Computed values

1. clean β-Si3N4 (0001) surface after reconstruction, recoil ejection of Si from the surface, kick 50° from the outward normal at a random open azimuth to the Si atom, which has 3 Si-N bonds to the surface and lies 0.66 Å below the highest atom, 1.50 nm² cell at 0 K, one trajectory after a recoil of 22.33 eV, the departing fragment being the kicked atoms with any ligands that hung on them, less any that have broken away: r2SCAN molecular dynamics largest surface-ward force on the departing fragment 6.20 eV/Å, rise of the departing fragment at the peak restoring force 4.17 Å
2. rearranged amorphous Al2O3 with F, one impact of a neutral 35 eV Ar atom, θ = 0°, impact point 0.1 Å from the uppermost Al atom, impact parameter 0.84 Å to an F at +1.3 Å and 0.10 Å to an Al at 0 Å relative to the top, Ts = 0 K, depth positive below the highest host atom, negative above: r2SCAN molecular dynamics (remark: one trajectory, not a mean; a learned potential made the glass) depth z of the projectile 31.2 fs into the simulation -1.34 Å, depth z of the projectile 46.4 fs into the simulation -1.07 Å, depth z of the projectile 66.8 fs into the simulation -1.16 Å, depth z of the projectile 93.5 fs into the simulation -1.51 Å, depth z of the projectile 118.8 fs into the simulation -1.98 Å, depth z of the projectile 142.5 fs into the simulation -2.43 Å
3. third transition state in the aqueous oxidation of the Ge-Si bond of Ge(SiH3)(OH)F-SiH3 (a cluster model of SiGe) by HO2⁻, 3 further explicit waters, etchant at 1 mol/L, multistep oxidation; at this point: Ge-O forms, O-O breaks and H transfer: B3LYP-D4/C-PCM internuclear distance of the scissile Ge–Si bond to the leaving group 2.896 Å, imaginary frequency magnitude 267 cm-1, internuclear distance of the nascent Ge–O bond 2.482 Å, angle θ between the incipient bond and the bond to the leaving group (LG) 36 degrees
4. rutile TiO2(110) slab chlorinated to 2.6 terminal Cl and 2.6 bridging Cl per square nanometer, etch step *TiCl2 + *O + HF(g) + H2O(g) → *TiCl2-F + *O-H + H2O(g), where F is shared with Ti (HF splitting its H-F bond over TiCl2 and O, with H2O as the proton's relay), initial bonds (Å) of one Ti at the site: O 1.83, O 1.84, O 1.96, O 2.01, Cl 2.47, Cl 2.50, cell area (nm²): 1.15: r2SCAN+rVV10 (remark: includes the strain of a crowded layer; sensitive to the slab's thickness; the saddle covers only a later part of the step) ZPE correction to the activation energy from the adsorbed state 0.00 eV, ZPE(TS) − ZPE(separated reactants) 0.16 eV
5. clean W(110), C atom (in CH3O; bonded to 3 H and O) of reacted Si(nPr)(OMe)3 (split into C5H13O2Si (on W) and CH3O (on W)), adsorbed at an areal density of 0.67/nm²: r2SCAN ΔSCF on r2SCAN+rVV10 geometries (remark: not checked against measurements; other products may be lower) core-level C 1s binding-energy shift (relative to C bonded to 3 H and O in gaseous Si(nPr)(OMe)3, a mean over 3 such atoms, after adding the adsorbate-free surface's work function) -1.27 eV, initial-state part of the C 1s shift (relative to C bonded to 3 H and O in gaseous Si(nPr)(OMe)3, a mean over 3 such atoms, after adding the adsorbate-free surface's work function) 1.18 eV, final-state (screening) part of the C 1s shift (relative to C bonded to 3 H and O in gaseous Si(nPr)(OMe)3, a mean over 3 such atoms, after adding the adsorbate-free surface's work function) -2.45 eV
6. indium gallium oxide (amorphous, 3 In per 1 Ga), O atom (bonded to 2 In and 2 Ga; 3.43 Å from the defect) at an O vacancy with one H 3.2 Å away (charge -1; as H on metal; the missing O was bonded to 4 In; the metals nearest to the vacant site are In at 1.8 Å, In at 1.8 Å, In at 2.4 Å, In at 3.8 Å and In at 3.8 Å): r²SCAN (remark: not checked against measurements; a learned potential made the glass; metals trap two of the electrons, and in HSE06 such forms are almost never as stable as charge +1; without the cell's charged background, about 0.2 eV higher per unit of positive charge; with the core hole its sign may differ) initial-state O 1s core-level binding energy shift relative to the O average in the defect-free film 0.73 eV, initial-state contribution to the O 1s binding energy shift, referenced to the same atom with no defect present -0.19 eV
7. reconstructed amorphous InGaZnO4 with OH, plus 5.2 HF per nm², recoil ejection of Zn(OH2) from the surface, Zn at z_top − 2.09 Å (z_top = highest atom), Zn(OH2) kicked as one unit along the outward normal, bonded to the surface via 2 Zn-O and 2 Zn-F, A = 1.16 nm², T = 0 K: r2SCAN molecular dynamics (remark: not checked against measurements; may be off, as the trajectory didn't conserve energy well; a learned potential made the glass; the threshold for a recoil of one of its atoms alone could be quite different) threshold kick energy for the Zn to escape as ZnF(OH2) 14.1 eV
8. wurtzite GaN in P63mc, interstitial W, charge +1, spin 1/2, about Cs symmetry, nucleus: Ga with 4 N at 1.88 to 1.96 Å, 3.51 Å from the atom with the most spin: DD-PBE0 on HSE06 geometries (remark: the isotropic part lacks core polarization) A_iso(⁶⁹Ga) 58.9 MHz, ⁶⁹Ga anisotropic hyperfine parameter b (A∥ = a + 2b) 2.84 MHz
9. an extra N atom in amorphous W4N, in one cell, at the most stable site, with nearby atoms W 2.03, W 2.03, W 2.04, W 2.23, W 2.31 Å away, without zero-point energy: PBEsol on rescaled r2SCAN geometries (remark: not checked against measurements; the glass itself settled at a site, which makes this unsure; a learned potential made the glass) incorporation energy per atom at the most stable site (N2 gas reference) -1.32 eV
10. third transition state in the aqueous cleavage of the Hf-O bond of Hf(OH)3-OHf(OH)3 (a cluster model of HfO2) by H2O2, with the O-O bond of H2O2 kept intact, 3 further explicit waters, etchant at 1 mol/L, a path on which the metal first binds the new group; at this point: H transfer: B3LYP-D4/C-PCM internuclear distance of the scissile Hf–O bond to the leaving group 2.182 Å, imaginary frequency magnitude 484 cm-1
11. [MoO2(C3H2O4)(C3H3O4)(H2O)]− in water, distorted octahedral, singlet, ligand bound by 3 carboxyl O, protonated at carboxyl O; ligand, in any protonation state: malonate: ωB97M-V/SMD//B3LYP-D4 with no outer waters energy of the highest occupied molecular orbital -10.246 eV, LUMO eigenvalue (state may have diffuse character) -0.531 eV, ΔE_solv (continuum model) -242.8 kJ/mol, dipole moment (origin at the center of mass) 7.10 D
12. bare Rh(111), ordered monolayer of the carboxylic acid C12H22O2 (R-COOH → RCOO* + ½ H2, R = undec-10-enyl), 4.6 molecules per nm², 2 per cell: rev-vdW-DF2 (remark: this kind of calculation missed its lab check; such changes were mostly too negative) overlayer-induced change in work function ΔW -1.31 eV